DFT results

At the HSE06 level, interstitial Ru in wurtzite GaN (P63mc) (remark: further charges may be stable) shows a transition level above valence band (+3/+2) of 0.03 eV, a transition level below conduction band (+3/+2) of 3.17 eV, a transition level above valence band (+2/0) of 2.63 eV and a transition level below conduction band (+2/0) of 0.56 eV.

At the HSE06 level, Li on Sr's site in Sr2ZrO4 (Pbam) shows a transition level above valence band (+1/0) of 0.62 eV, a transition level below conduction band (+1/0) of 4.49 eV, a transition level above valence band (0/-1) of 0.73 eV and a transition level below conduction band (0/-1) of 4.38 eV.